Q: What does r2SCAN+SOC give for ZrScZn4 in P63mc?
A: The density of states N(E) averaged over approximately EF ± 0.4 eV is 0.875 states/eV per atom.

Q: What does TASK give for MgZn3Te4 in P-4m2?
A: The harmonic mean of the directional hole effective masses is 0.335 m₀.

Task: estimate the r2SCAN result for MgZn3Po4 in P-43m.
Answer: electron effective mass 0.03 m₀

Q: What does LDA give for NaZr3O6 in Cm (remark: doubtful: it includes the strain energy of another functional's geometry)?
A: The formation enthalpy is -3.41 eV/atom.